Computed values

Within r2SCAN on r2SCAN+rVV10 geometries, a substrate-free film of 4 cation layers cut parallel to (110) from crystalline GeO$_2$ of the α-PbO$_2$ structure type (Pbcn) (indexed on a 4.3 × 5.3 × 4.8 Å cell, with 3 H2O taken up on each face per 33 Å² cell) (remark: not checked against measurements) is found to have a total energy minus the energies of bulk rutile (P42/mnm) and isolated H$_2$O at 0 K of -60.7 meV per cation and a bulk energy of the corresponding polymorph with respect to rutile (P42/mnm) of 108.8 meV per cation.